Computed values

ordered BaMg₀.₅Zn₁.₅Ga₂ in P4̄m2; r2SCAN; colour parameter L* 77; a* -1; CIE b* -2; CIELAB chroma C* 2
HfVN in P4/nmm; r2SCAN; colour parameter L* 70; a* 2; CIE b* -2; CIELAB chroma C* 3
La2Pt4AgGa3 in P-4m2; r2SCAN; colour parameter L* 74; a* 7; CIE b* 7; CIELAB chroma C* 10
Sc2MgAu6 in C2/m; r2SCAN; colour parameter L* 75; a* 0.00; CIE b* 4; CIELAB chroma C* 4
MoIr₂Pt in Ama2; r2SCAN; colour parameter L* 83; a* 0.00; CIE b* -2; CIELAB chroma C* 2
LaMgRu in Cmce; r2SCAN; colour parameter L* 76; a* -2; CIE b* 3; CIELAB chroma C* 4
AgSb₄Se₇ in P3̄m1; r2SCAN+rVV10; colour parameter L* 78; a* -2; CIE b* -3; CIELAB chroma C* 4
La₄SiSbS₂ in P2/m; r2SCAN+rVV10; colour parameter L* 61; a* 0.00; CIE b* -4; CIELAB chroma C* 4
Na₂Pd₆P in Fm3̄m; r2SCAN; colour parameter L* 72; a* 7; CIE b* 7; CIELAB chroma C* 10
Mg₄Pd₇Ga₆ in Im3̄m; r2SCAN; colour parameter L* 85; a* 2; CIE b* 8; CIELAB chroma C* 8
YFe₄B in P6/mmm; r2SCAN; colour parameter L* 80; a* 1; CIE b* 3; CIELAB chroma C* 3
AmOBr (americium oxybromide) in P4/nmm; r2SCAN; colour parameter L* 43; a* -2; CIE b* -3; CIELAB chroma C* 4
Pu₃SnH in Pm3̄m; r2SCAN; colour parameter L* 77; a* -1; CIE b* 11; CIELAB chroma C* 11
SrMg7Al5 in Imm2; r2SCAN; colour parameter L* 91; a* 0.00; CIE b* 0.00; CIELAB chroma C* 0.00
EuRu₂As₂ in I4/mmm; r2SCAN; colour parameter L* 73; a* 0.00; CIE b* -1; CIELAB chroma C* 1
Hf2Pt9In in P4/mmm; r2SCAN; colour parameter L* 82; a* 0.00; CIE b* 1; CIELAB chroma C* 1
Pd₈SnAs₂ in C2/m; r2SCAN; colour parameter L* 79; a* -3; CIE b* 7; CIELAB chroma C* 8
ScZn₃ in Cmcm; r2SCAN; colour parameter L* 81; a* 3; CIE b* 7; CIELAB chroma C* 7
ZrNiPt2 in P4/mmm; r2SCAN; colour parameter L* 81; a* 2; CIE b* -3; CIELAB chroma C* 4
ordered Pd₃In₀.₂₅Ga₀.₇₅ in P4/mmm; r2SCAN; colour parameter L* 85; a* -2; CIE b* 5; CIELAB chroma C* 6
Ca3Pt2 in R-3; r2SCAN; colour parameter L* 73; a* 4; CIE b* 5; CIELAB chroma C* 6
NbIrPd in Cmcm; r2SCAN; colour parameter L* 80; a* 1; CIE b* -4; CIELAB chroma C* 4
Ba₂Pd₂Ga in Immm; r2SCAN; colour parameter L* 76; a* 0.00; CIE b* 10; CIELAB chroma C* 10
Sc3Ru3Ge2Si in P-62m; r2SCAN; colour parameter L* 76; a* 5; CIE b* 2; CIELAB chroma C* 6
NbNiZn in Pmma; r2SCAN; colour parameter L* 81; a* 2; CIE b* -2; CIELAB chroma C* 3
Y₂PdZn in P4/mmm; r2SCAN; colour parameter L* 74; a* 7; CIE b* 11; CIELAB chroma C* 13
Co₃IrGa₄ in I4/mmm; r2SCAN; colour parameter L* 75; a* -1; CIE b* 5; CIELAB chroma C* 5
BaYb₂Sb₂ in P3̄m1; r2SCAN+rVV10; colour parameter L* 62; a* -3; CIE b* -3; CIELAB chroma C* 4
HfTiCu₃ in P4/nmm; r2SCAN; colour parameter L* 78; a* 2; CIE b* 4; CIELAB chroma C* 5
La₅Pd₂Ga in I4/mcm; r2SCAN; colour parameter L* 83; a* -2; CIE b* 8; CIELAB chroma C* 8
Ba2AgO2Cl2 in I4/mmm; r2SCAN; colour parameter L* 43; a* -9; CIE b* 19; CIELAB chroma C* 21
YPd₂Al₅ in Immm; r2SCAN; colour parameter L* 81; a* -2; CIE b* -4; CIELAB chroma C* 4